Calculated properties

Crystal & Symmetry & Theory & Remark & Energy of mixing from Ti2CoIn and Ti2FeIn in the C2/m structure [meV/atom] \\
\hline
Ti8Fe3CoIn4 & P1, #1 & HSE03 & doubtful: it includes the strain energy of another functional's geometry & 12.96 \\